{"compound": "ScRu2RhGa4", "space_group": "R-3m", "system": "Ge atom occupying a Ga lattice site (next to 6 Ga, 3 Rh, 4 Ru and 1 Sc), site fraction 1/16", "method": "DFT-r2SCAN", "substitution energy E_sub [eV]": 0.48}
{"compound": "monoclinic Ba2BiTaO6", "system": "Lu atom occupying a Ba lattice site, site fraction 1/6", "method": "DFT-PBEsol", "substitution energy E_sub [eV]": 0.55}
{"compound": "B2 IrAl", "system": "Pt atom occupying an Al lattice site, site fraction 1/16", "method": "optB88-vdW", "remark": "doubtful: it includes the strain energy of another functional's geometry", "substitution energy E_sub [eV]": 2.68}
{"compound": "ordered Hg0.75Zn0.25Te", "space_group": "I-42m", "system": "Cd atom occupying a Hg lattice site (site 1 of 2), site fraction 1/12", "method": "DFT-r2SCAN", "substitution energy E_sub [eV]": -0.74}
{"compound": "CaZnIn5", "space_group": "P4/mmm", "system": "Y substituting for Ca, 1 in 4", "method": "rev-vdW-DF2", "remark": "doubtful: it includes the strain energy of another functional's geometry", "substitution energy E_sub [eV]": -0.17}
{"compound": "chalcopyrite copper thiogallate", "system": "Ge atom occupying a S lattice site, site fraction 1/16", "method": "DFT-r2SCAN", "substitution energy E_sub [eV]": 2.82}
{"compound": "trichromium dicarbide", "space_group": "Cmcm", "system": "W atom occupying a Cr lattice site (site 1 of 2), site fraction 1/18", "method": "BEEF-vdW", "remark": "doubtful: it includes the strain energy of another functional's geometry", "substitution energy E_sub [eV]": 0.76}
{"compound": "rock-salt indium monoarsenide", "space_group": "Fm-3m", "system": "Ni atom occupying an In lattice site, site fraction 1/16", "method": "DFT-PBEsol", "remark": "doubtful", "substitution energy E_sub [eV]": -0.08}
{"compound": "Hf2PtS6", "space_group": "P-3m1", "system": "As atom occupying a S lattice site (site 3 of 3), site fraction 1/24", "method": "optB86b-vdW", "remark": "doubtful: it includes the strain energy of another functional's geometry", "substitution energy E_sub [eV]": 2.86}
{"compound": "Zr5Pb3Te", "space_group": "P6_3/mcm", "system": "Hf atom occupying a Zr lattice site (8-fold site), site fraction 1/20", "method": "DFT-HSE06", "substitution energy E_sub [eV]": 0.46}
{"compound": "Hf4FeGa", "space_group": "P4/mcc", "system": "Pb atom occupying a Ga lattice site, site fraction 1/4", "method": "DFT (LDA)", "remark": "doubtful: it includes the strain energy of another functional's geometry", "substitution energy E_sub [eV]": 1.22}
{"compound": "Zr10FeSb5", "space_group": "C2", "system": "Ti atom occupying a Zr lattice site (6-fold site), site fraction 1/20", "method": "DFT-r2SCAN", "remark": "doubtful: it includes the strain energy of another functional's geometry", "substitution energy E_sub [eV]": 0.07}
{"compound": "ordered As2S1.5Te1.5", "system": "Se atom occupying a Te lattice site (6-fold site) in a sheet, site fraction 1/6", "method": "PBEsol+D3(BJ)", "remark": "doubtful: it includes the strain energy of another functional's geometry", "substitution energy E_sub [eV]": -0.51}
{"compound": "Sr2Cu4GeP3", "space_group": "P-4m2", "system": "Sb atom occupying a P lattice site (4-fold site), site fraction 1/12", "method": "DFT (LDA)", "remark": "doubtful: it includes the strain energy of another functional's geometry", "substitution energy E_sub [eV]": 0.63}
{"compound": "MgY2ScC", "space_group": "P4/mmm", "system": "Cd substituting for Sc, 1 in 6", "method": "MACE-MPA-0 (machine-learned potential)", "substitution energy E_sub [eV]": 0.78}
{"compound": "Ga3Al3PAs5", "space_group": "P1", "system": "Si atom occupying an As lattice site (site 2 of 5), site fraction 1/10", "method": "DFT (LDA)", "remark": "doubtful: it includes the strain energy of another functional's geometry", "substitution energy E_sub [eV]": 1.92}
{"compound": "HfZr4Zn3", "space_group": "P4/mmm", "system": "Ta atom occupying a Zr lattice site (next to 4 Hf, 4 Zn and 4 Zr), site fraction 1/16", "method": "DFT-r2SCAN", "remark": "doubtful: the cell may not be fully relaxed", "substitution energy E_sub [eV]": 0.70}
{"compound": "Pt3Au", "space_group": "Pm-3m", "system": "Fe atom occupying an Au lattice site, site fraction 1/8", "method": "MACE-MPA-0 (machine-learned potential)", "substitution energy E_sub [eV]": -1.29}
{"compound": "ScGaAl", "space_group": "P-6m2", "system": "Hf atom occupying a Sc lattice site, site fraction 1/12", "method": "DFT-PBEsol", "remark": "doubtful", "substitution energy E_sub [eV]": 0.49}
{"compound": "BaMgBiF", "space_group": "P4/nmm", "system": "Fe atom occupying a Mg lattice site, site fraction 1/8", "method": "SCAN+rVV10", "remark": "doubtful: it includes the strain energy of another functional's geometry", "substitution energy E_sub [eV]": 1.85}
{"compound": "SrBi2O6", "space_group": "P-31m", "system": "Cu atom occupying a Bi lattice site, site fraction 1/6", "method": "WC", "remark": "doubtful: it includes the strain energy of another functional's geometry", "substitution energy E_sub [eV]": 3.62}
{"compound": "W3CrB4", "space_group": "P1", "system": "Ga atom occupying a B lattice site (site 4 of 4), site fraction 1/16", "method": "DFT (LDA)", "remark": "doubtful: it includes the strain energy of another functional's geometry", "substitution energy E_sub [eV]": 2.69}
{"compound": "akimotoite (magnesium metasilicate)", "system": "As atom occupying a Mg lattice site, site fraction 1/8", "method": "DFT-PBEsol", "substitution energy E_sub [eV]": 8.27}
{"compound": "Y3Zr3TaN8", "space_group": "R-3m", "system": "Pb atom occupying a Zr lattice site, site fraction 1/12", "method": "r2SCAN+rVV10+SOC", "substitution energy E_sub [eV]": 7.12}